Calculated properties

Calculations on gaseous WF2(OH) (name: difluoro(hydroxo)tungsten) with CCSD(T)//ωB97X-D3(BJ) (remark: not checked against measurements; a ground state's spin is unsure) yield a first vertical ionization energy of 8.49 eV, an adiabatic ionization energy of 7.71 eV, an EA_v of 1.09 eV and an EA (adiabatic) of 1.18 eV. Calculations on the gas-phase dissociative ionization e⁻ + RuOBr4 → RuOBr3⁺ + Br + 2 e⁻ with r²SCAN-D4//ωB97X-D3(BJ) (remark: not checked against measurements) yield a minimum energy thermochemically required for the reaction at 0 K of 10.15 eV. Calculations on the gas-phase reaction SiH3(NHEt) → SiH2 + EtNH2 with transition-state theory on CCSD(T)//PBE0-D3(BJ) (remark: not checked against measurements) yield a log10 of the first-order rate coefficient at the high-pressure limit, in s⁻¹, at 200 °C of -19.1, a log10 of the first-order rate coefficient at the high-pressure limit, in s⁻¹, at 300 °C of -13.4 and a log10 of the first-order rate coefficient at the high-pressure limit, in s⁻¹, at 400 °C of -9.5. With HSE06, we obtain for an oxygen vacancy near the a-Al₂O₃/β-Ga₂O₃(2̄01) interface (0.7 Å into the amorphous Al2O3 from interface 2, at a site bonded to 2 Al + 2 Ga) (remark: one site in one model; a metastable level; this method missed its lab check) a charge transition level (CTL) +1/0 with the β-Ga₂O₃ VBM set to zero of 3.69 eV, a transition level below conduction band of β-Ga2O3 (+1/0) of 0.50 eV, an ε(+1/0) − E_VBM, a-Al₂O₃ of 2.98 eV and a trap level (+1/0) below EC of a-Al₂O₃ of 2.46 eV. With LAK on r²SCAN geometries, we obtain for a Ga atom (neighbours O at 1.82, 1.85 and 1.86 Å; nearest metal Ga at 3.04 Å; 1.83 Å from the defect) with the most spin in its sphere at an O vacancy holding one H (charge 0; as H on metal; the missing O was bonded to 1 Ga and 3 Zn; nearest metals Zn at 1.4 Å, Ga at 1.8 Å, Ga at 3.2 Å, Zn at 3.4 Å and Ga at 3.6 Å) in amorphous multicomponent oxide with In, Ga and Zn cations in a mole ratio of 1:3:2 (remark: a learned potential made the glass; this form is never the stable one in HSE06) an atomic s spin population ρs in the PAW sphere of 0.082 electrons, a np↑ − np↓ within the atomic PAW sphere of 0.097 electrons and an on-site d spin population (PAW sphere) of 0.006 electrons. With HSE06 + Boltzmann transport with a constant mean free path, we obtain for RbGa₇ (space group R3̄m, #166) (r2SCAN structure) (remark: the same calculation in r2SCAN missed its lab check; a component's sign depends on the scattering that is assumed; so anisotropic that a polycrystal's value can lie far from the mean) an ordinary Hall effect (OHE) coefficient in a weak a-axis magnetic field at 295 K (negative for electrons) of -59.6 ×10⁻¹⁰ m³/C, a normal Hall coefficient at 295 K in a weak magnetic field parallel to c (negative for n-type conduction) of -26.1 ×10⁻¹⁰ m³/C and a direction-averaged ordinary low-field Hall coefficient RH at 295 K (negative for electrons) of -48.4 ×10⁻¹⁰ m³/C. With DD-r²SCAN, we obtain for a P atom occupying an O lattice site in bixbyite indium(III) oxide (net spin 1 μB at charge +4 and 0 μB at charge +3) (remark: it has rearranged away from the named sites; one charge is never the lowest (negative U); the host also self-traps holes; such values missed their lab check) a vertical optical emission energy, defect to valence band, charge +3 before capture of 0.72 eV and a vertical photoionization energy for hole emission from charge state +4 of 2.78 eV. Calculations on a stack of SiO2 on Ge(001) (interface 1) with HISS (remark: one small model of the interface; the same calculation in HSE06 missed its lab check) yield a valence band offset, E_VBM(Ge) − E_VBM(a-SiO₂) of 3.91 eV and a conduction band minimum of amorphous SiO₂ relative to the Ge conduction band minimum of 3.70 eV. Calculations on the reaction Ir(MeCp)(chd)* → Ir(cyclo[CH2CHCHCHCHCH])(MeCp)* + H* on Ir(111) precovered with 3.7 NH per nm² (1.61 nm² cell, chd: 1,3-cyclohexadiene) with RPBE//rev-vdW-DF2 (remark: the barrier may be too high, as the path starts above the reactants' lowest state; the layer rearranges into a higher form than its reference, and a lower one may exist; the search may have missed a lower arrangement of the layer; the reactant is unbound in this method, so this means little) yield a transition-state energy relative to the adsorbed reactant of 1.68 eV. Calculations on the reaction HfCpCl3 → Hf(C5H5)Cl2* + Cl* (HfCpCl3 = trichloro(cyclopentadienyl)hafnium) at a full inhibitor layer of butanethiol (bound by BuSH → C4H9S* + ½ H2; 5.7 per nm²), less one molecule per cell, on clean (0001) facet of Ru (1.57 nm² cell, gas at 10 Pa) with transition-state theory on r²SCAN+rVV10 (remark: not checked against measurements; from a constrained structure, not a true saddle; the inhibitors move aside, over an unknown barrier; the top may be a constrained point on the way into the layer; with estimated vibrations) yield a log10 A (s⁻¹), reaction from the adsorbed state, 250 °C of 12.1 and a log10 of the forward rate constant from the adsorbed state (s⁻¹) at 250 °C of -0.2. Calculations on an inhibitor layer of trimethoxy(propyl)silane (bound by Si(nPr)(OMe)3 + H* → SiC5H13O2* + CH4O) on amorphous HfO2 with 6.7 OH per nm² (1.19 nm² cell) with optB88-vdW//r²SCAN+rVV10 (remark: r2SCAN+rVV10 missed its lab check on layers' densities and losses; one patch of a glass that a learned potential made) yield a saturation coverage θ_sat (filled until no sites remain or further molecules gain over 0.6 eV less than the first) of 2.5 molecules per nm². With LDA, we obtain for TiO₂ in its rutile form ((111) film at +1% biaxial strain, space group C2/c, the ideal rutile cell's axes a ≤ b) (remark: not checked against measurements; its symmetry isn't settled) a unit cell parameter a of 4.584 Å, a b-axis lattice constant of 4.584 Å, a c-axis length of 2.916 Å, a V/Z of 30.64 Å³ and a largest deviation of α, β or γ from 90° of 0.7 degrees. With rev-vdW-DF2 on r²SCAN+rVV10 geometries, we obtain for the reaction Al-O + H2O → Al-OH + H-O of one molecule with one Al-O bond in amorphous Al3O3N (mean over 2 typical bonds) (remark: barely checked against measurements; a learned potential made the glass; probably about 0.2 eV too low, to judge by coupled cluster on molecules; the search is unsure in glasses with a metal; many such bonds gave no path; the molecule may have easier ways to react; at some sites the attacked bond doesn't fully break; at some sites it includes a lasting rearrangement of the glass) a transition-state energy relative to the gas-phase molecule and pristine glass of 1.73 eV. With ωB97X-D3(BJ), we obtain for gaseous WF3Cl2⁺ (singlet, cation of: dichlorotrifluorotungsten) a W Hirshfeld charge of 0.98 e, a lowest Hirshfeld (stockholder) charge at any one fluorine centre of -0.11 e, a most positive Hirshfeld charge on a single F atom of -0.08 e and a Hirshfeld (stockholder) charge of each Cl atom of 0.15 e. With ωB97M-V//ωB97X-D3(BJ), we obtain for the reactant complex of the gas-phase oxidative addition Ru(chd)(CO)2 + HCl → RuH(chd)Cl(CO)2 (singlet; chd: 1,3-cyclohexadiene) (remark: not checked against measurements) a ΔH(298 K) relative to separated reactants of -41.6 kJ/mol. With HSE06 on r²SCAN geometries, we obtain for an O atom (bonded to 1 In and 2 Ga; 3.49 Å from the defect) at an O vacancy holding one H (charge -1; as H on metal; the missing O was bonded to 1 In and 2 Zn; nearest metals Zn at 1.9 Å, In at 2.2 Å, Zn at 2.4 Å, Ga at 3.0 Å and Zn at 3.5 Å) in a-InGaZnO₄ (remark: such values missed their lab check; a learned potential made the glass; metals trap two of the electrons, and in HSE06 such forms are almost never as stable as charge +1) a NQCC C_Q for ¹⁷O of 3.80 MHz.